Computed values

Q: What does AMSET (r²SCAN's bands fitted to HSE06's, with spin-orbit coupling) give for tin(IV) selenide (SnSe₂) (space group R3̄m, no. 166) (temperature: 300, bands: hse06, carriers: electrons, doping: 19)?
A: The Fröhlich scattering fraction for electrons in the impurity-free crystal at 300 K is 85 %, the polar optical phonon scattering rate of electrons in the pure crystal at 300 K is 53.0 per ps and the n-type Seebeck coefficient S (10¹⁹ cm⁻³, 300 K, AMSET) is -252 μV/K.